DFT results

r2SCAN+rVV10 run on otherwise H-covered Si(001)-2×1, reaction BCl3(g) → BCl2* + Cl* (dissociative adsorption; BCl2 goes to the Ge atom and Cl to the Si atom) at neighbouring atoms of two dimers in one row (bare Si and bare Ge), 2.36 nm² cell finished: B-Ge bond length of the newly formed bond in the product = 2.05 Å, Cl-Si bond length of the newly formed bond in the product = 2.09 Å
r2SCAN+rVV10 run on H-terminated Ge(001)-(2×1), reaction BCl3(g) + H* → BCl2* + HCl(g) (exchange with a surface group; the two bonds swap partners) at a surface Ge atom, 2.56 nm² cell finished: B-Ge bond length of the newly formed bond in the product = 2.04 Å